{"formula": "Mo(110) with half a monolayer of O adsorbed at three-fold hollows in a (2×1) pattern", "case": "surface Mo atom (bonded to O and 10 Mo, and to F of the adsorbate; 1.1 Å below the adsorbate-free surface's top heavy atom; one of 2 alike) beside adsorbed atomic F, at a coverage of 0.89/nm²", "xc": "PBEsol ΔSCF on r2SCAN+rVV10 geometries", "remark": "its lab check passed, but had no case like this", "core-level Mo 3d5/2 binding energy (from the Fermi level, calibrated to one measured line) [eV]": 228.09, "core-level Mo 3d5/2 binding-energy shift (relative to the substrate's own line) [eV]": 0.20}